Q: What does r²SCAN+rVV10 with HSE06 band edges give for Li replacing Cd (Li_Cd) in CdMgTeSe in R3m?
A: The ε(-/0) − E_v is 0.11 eV and the E_c − ε(-/0) is 1.72 eV.

Q: What does r²SCAN with HSE06 band edges give for In replacing Sn (In_Sn) in Sn2TiO4 in P42/mbc?
A: The ε(0/+) − E_v is 0.75 eV, the E_c − ε(0/+) is 1.21 eV, the ε(-/0) − E_v is 0.85 eV and the E_c − ε(-/0) is 1.11 eV.

Q: What does HSE06 hybrid DFT give for Li on Cd's site in MgCdGe2As4 in I-4?
A: The ε(-/0) − E_v is 0.02 eV and the E_c − ε(-/0) is 1.09 eV.

Q: What does DD-RSH-CAM give for a vacancy on the Ca sublattice (V_Ca) in titanite (TiCaSiO5) in C2/c?
A: The ε(-/+) − E_v is 2.16 eV, the E_c − ε(-/+) is 4.19 eV, the ε(2-/-) − E_v is 2.58 eV and the E_c − ε(2-/-) is 3.77 eV.